Calculated properties

Compound & System & Theory & Remark & Result \\
\hline
a-HfO2 with 6.7 OH groups per nm² after chemisorption of Ru(PhEt)(Et-chd) at a surface O-H site to form O-Ru(PhEt)(Et-chd·H)* & H2 adsorbed, 10 Pa gas pressure, 1.19 nm² cell & transition-state theory on ωB97M-V//r2SCAN+rVV10 & not checked against measurements; one patch of a glass that a learned potential made; the precursor's own reaction is doubtful & log10 of the equilibrium fractional coverage by the intact molecule at 250 °C, ignoring reactions -7.4 \\
clean (0001) surface of ruthenium & reaction [C6H6N]* + Al(iBu)3 → iBu* + [C6H6N]Al(iBu)2* (Al(iBu)3 = triisobutylaluminium) at a full inhibitor layer of aniline (bound by aniline → C6H6N* + ½ H2; 1.9 per nm²), 10 Pa gas pressure, 1.57 nm² cell & transition-state theory on optB88-vdW//r2SCAN+rVV10 & not checked against measurements; a higher saddle may lie on the way; an unconfirmed saddle; the product can fall back, so it assumes a further step that takes 1 s; with estimated vibrations & log10 of the net rate per site in s⁻¹ at 150 °C, for this reaction in the absence of competing ones -7.7; log10 of the net rate per site in s⁻¹ at 250 °C, for this reaction in the absence of competing ones -6.2; log10 of the net rate per site in s⁻¹ at 350 °C, for this reaction in the absence of competing ones -5.2 \\